r²SCAN+rVV10 predicts that YAlTeO₆ (space group P3̄1c, trigonal) has a ΔHf of -2.7 eV atom⁻¹. r²SCAN+U+rVV10 gives CaCu3Sn4O12 (space group Im-3) a ΔHf of -1.8 eV atom⁻¹. r2SCAN meta-GGA gives CaY2O (space group R-3m) a ΔHf of -1.4 eV atom⁻¹. r2SCAN meta-GGA predicts that ZnWO4 (space group P2/c) has a ΔHf of -2.1 eV atom⁻¹. As measured, ZnWO4 (P2/c) has a formation enthalpy of -294.6 kcal/mol (sanmartinite, 298 K). r2SCAN meta-GGA gives BiPO4 (space group P21/m) a ΔHf of -2.1 eV atom⁻¹. As measured, BiPO4 (monoclinic, P21/c) has a formation enthalpy of -1173 kJ/mol, or -2.026 eV/atom. r2SCAN meta-GGA gives Na₂BaMg(PO₄)₂ (space group P3̄, trigonal) a ΔHf of -2.8 eV atom⁻¹. r²SCAN+U+rVV10 gives Ga₂VO₄ (space group P4₁22, tetragonal) a ΔHf of -2.2 eV atom⁻¹. r²SCAN+rVV10 predicts that Na₂SiP₂ (space group Ibam, orthorhombic) has a ΔHf of -0.5 eV atom⁻¹. r²SCAN+rVV10 gives CdPo (space group F4̄3m, cubic) a ΔHf of -0.3 eV atom⁻¹. r2SCAN meta-GGA predicts that CaRuO₃ (space group Pnma, orthorhombic) has a ΔHf of -2.1 eV atom⁻¹. r²SCAN+rVV10 predicts that Sb₂Te₂S (space group R3̄m, rhombohedral) has a ΔHf of -0.2 eV atom⁻¹. r2SCAN meta-GGA predicts that Y₂Rh₃Al₉ (space group Cmcm, orthorhombic) has a ΔHf of -0.9 eV atom⁻¹.